Calculated properties

P-type carriers in monoclinic C3GaNSi3 in Pm was studied in HSE06 + spin-orbit coupling, where its (S²σ/τ)_max at T = 300 K subject to abs(S) ≥ 100 μV/K equals 5.6 ×10¹⁰ W/(m K² s).